Computed values

α-Ga2O3 (R-3c) with Ce on 3.12% of the Ga sites (1.3×10²¹ cm⁻³), periodic array of neutral dopants, at the undoped r2SCAN lattice, no spin-orbit coupling by TASK on r2SCAN geometries (remark: not checked against measurements; dopant states pin the Fermi level, so the carrier count is an estimate) -> calculated mean energy of the in-gap dopant band (minority spin, VBM = 0) 0.28 eV, calculated minimum energy E_min of the impurity-derived minority-spin gap states (vs. VBM) 0.12 eV, calculated top of the minority-spin in-gap impurity band relative to the VBM 0.38 eV, minority-spin (↓) in-gap IB filling 100 %, degree of localisation on Ce of the minority-spin impurity band in the gap 8 %, in-gap IB weight on the NN atoms of Ce (minority spin, ↓) 48 %
Al-site-doped AlAs (F-43m) with 3.4×10²⁰ Ge atoms per cm³ (1.56% of that sublattice), neutral dopants in a periodic supercell, undoped r2SCAN lattice parameters, without SOC by TASK on r2SCAN geometries (remark: not checked against measurements) -> calculated mean energy of the in-gap dopant band (minority spin, VBM = 0) 2.39 eV, calculated minimum energy E_min of the impurity-derived minority-spin gap states (vs. VBM) 2.15 eV, calculated top of the minority-spin in-gap impurity band relative to the VBM 2.46 eV, minority-spin (↓) in-gap IB filling 2 %, degree of localisation on Ge of the minority-spin impurity band in the gap 32 %, in-gap IB weight on the NN atoms of Ge (minority spin, ↓) 44 %